First-principles data

When C_O in monoclinic ZrO2 (charge +1, spin 1/2, on the O site with 3 Zr at a mean 2.09 Å, about C1 symmetry, nucleus: Zr with 6 O at 2.08 to 2.26 Å and 1 C at 2.29 Å, 2.29 Å from the atom with the most spin) is calculated with DD-PBE0 on HSE06 geometries (remark: this charge is never the stable one), the e²qQ/h (⁹¹Zr) is -54.2 MHz and the site spin magnetisation (Voronoi-cell integration) is 0.013 electrons.
We ran HSE06 on r2SCAN geometries on a Zn atom (bonded to 4 O; 3.79 Å from the defect) at an O vacancy (charge +2; the missing O was bonded to 1 In and 2 Ga; nearest metals In at 2.2 Å, Ga at 3.0 Å, Ga at 3.0 Å, Zn at 3.1 Å and Ga at 3.4 Å) in amorphous In-Ga-Zn-O (In:Ga:Zn = 1:1:2) (remark: such values missed their lab check; a learned potential made the glass) and found that its ⁶⁷Zn NQCC (C_Q) is -26.3 MHz.